Computed values

Na4CP2O7·2H2O [#81] by r2SCAN+rVV10 → elastic constant (C16) -2.4 GPa
AuAgSe2 [#12] by r²SCAN → elastic constant (C46) 3.5 GPa